DFT results

brannerite-type V$_{2}$MgO$_{6}$ in C2/m, #12 by r²SCAN -> ΔH$_{f}$ -2.7 eV per atom [experiment: formation enthalpy = -526.19 kcal/mol (298 K)]